Calculated properties

[LDA] Al-Sn compound Al4Sn in I4/m: min. optical phonon freq. at Γ (imag. as negative) = 109.6 cm-1
[vdW-DF2] Hf2NbTe2 in I4/mmm: min. optical phonon freq. at Γ (imag. as negative) = 41.44 cm-1
[PBEsol] yttrium indium aluminum nitride (Y2In2AlN5) in R-3m: min. optical phonon freq. at Γ (imag. as negative) = 76.56 cm-1, average electronic part of the relative permittivity = 8.927, static refractive index n(0) averaged over directions = 2.988
[HSE06] MoNi2Al in P4/mmm, +1.5% shear strain between [110] and [001]: min. optical phonon freq. at Γ (imag. as negative) = 155.6 cm-1
[optB86b-vdW] Hf-In-Ga compound Hf2InGa in P4/mmm: min. optical phonon freq. at Γ (imag. as negative) = 77.19 cm-1
[PBEsol] CsCl-type CoSi in Pm-3m, +6.75% shear strain between [001] and [110]: min. optical phonon freq. at Γ (imag. as negative) = 207.1 cm-1
[HSE06+D3(BJ)] Al1 Cl5 H2 in P1 (remark: doubtful: the cells may differ in a second way, such as a distortion that only some of them made, so their differences needn't come from the stated change): min. optical phonon freq. at Γ (imag. as negative) = 44.01 cm-1
[GFN1-xTB (tight binding)] tetragonal PtS (remark: doubtful: it relaxed to a cell whose proportions differ from the given one's by over 8%): min. optical phonon freq. at Γ (imag. as negative) = 75.97 cm-1
[r2SCAN] Fe-Co-Ir compound Fe2CoIr6 in P-31m (remark: doubtful): min. optical phonon freq. at Γ (imag. as negative) = 90.27 cm-1
[PBEsol] MgCdHgZnS4 in Pm: min. optical phonon freq. at Γ (imag. as negative) = 33.70 cm-1
[MACE-MPA-0 (machine-learned potential)] Pt4Pd6LiZn in I4/mmm: min. optical phonon freq. at Γ (imag. as negative) = 58.28 cm-1
[PBEsol] C1 N3 Nb4 in Amm2: min. optical phonon freq. at Γ (imag. as negative) = 210.4 cm-1, dimensionless electron–phonon coupling λ_el-ph = 0.221, conduction-electron mean free path at room temperature = 9.141 nm
[PBEsol] yttrium silver aluminum germanide (Y3AgAl3Ge2) in P-62m: min. optical phonon freq. at Γ (imag. as negative) = 93.66 cm-1, phonon-limited in-plane resistivity ρ_ab at room temperature = 48.31 micro-ohm cm, phonon-induced electrical resistivity in the c direction at room temperature = 78.83 micro-ohm cm, dimensionless electron–phonon coupling λ_el-ph = 0.503, conduction-electron mean free path at room temperature = 4.343 nm
[r2SCAN] B1 I1 N2 Sr2 in R-3m: min. optical phonon freq. at Γ (imag. as negative) = 50.20 cm-1, directionally averaged lattice thermal conductivity κ_L at room temperature = 4.699 W m⁻¹ K⁻¹, phonon thermal conductivity κ_ph in the plane normal to c at room temperature = 5.852 W m⁻¹ K⁻¹, κ_ph ∥ c at room temperature = 2.392 W m⁻¹ K⁻¹, mean κ_lat of the monoisotopic crystal at room temperature = 4.721 W m⁻¹ K⁻¹
[r²SCAN+D4] Cd1 Mg4 S4 Se1 in I-4m2: min. optical phonon freq. at Γ (imag. as negative) = 53.14 cm-1, average electronic part of the relative permittivity = 4.157, static refractive index n(0) averaged over directions = 2.039, extraordinary minus ordinary refractive index = -0.006
[PBEsol] lead titanium niobium oxide (Pb2TiNbO6) in P4/mmm, +2% biaxial strain in the (001) plane: min. optical phonon freq. at Γ (imag. as negative) = -48.74 cm-1